Fe4Rh3Ir intermetallic (Pmmm, orthorhombic) / r²SCAN / states at Fermi level with spin-orbit coupling: 0.77 per eV per atom / cohesive energy with spin-orbit coupling: 5.28 eV/atom
CdTl2GePo4 (I-42m) / r²SCAN+rVV10 / bulk modulus: 27 GPa
MgNb2O6 (C2/m) / r²SCAN / energy above hull: 73 meV/atom / cohesive energy: 6.43 eV/atom / density: 4.56 g/cm³ [observed: MgNb2O6 (magnocolumbite, Pbcn): density 4.99 g/cm³]
Cs3KAs2O5 (Cm, monoclinic) / r²SCAN / electrons per atom (filled shells, As 4p): 1.9 / band centre from the valence band top (filled shells, As 4p): -3.60 eV / electrons per atom (filled shells, O 2p): 5.1 / band centre from the valence band top (filled shells, O 2p): -2.40 eV